Computed values

Calculations on ScGaO3 (space group R-3) with PBE yield an a-axis lattice constant of 5.220 Å and a c of 14.01 Å.

With LDA, we obtain for ordered In0.5Ga0.5Sb0.5As0.5 (space group P3m1, #156) an a-axis lattice constant of 4.252 Å and a c of 7.091 Å.

With PBEsol, we obtain for La2CuSi3 (space group P-6m2, #187) an a-axis lattice constant of 4.105 Å and a c of 8.514 Å.

Calculations on a N atom occupying a C lattice site (next to 6 Nb) in Hf3Nb3Al2C4 (space group P-3m1, #164) (1 in every 12 substituted) with PBE yield an a-axis lattice constant of 3.206 Å, a c of 19.39 Å, an average bond length at the dopant site (6 nearest neighbors) of 2.233 Å and a relative change in volume per atom of -0.365 %.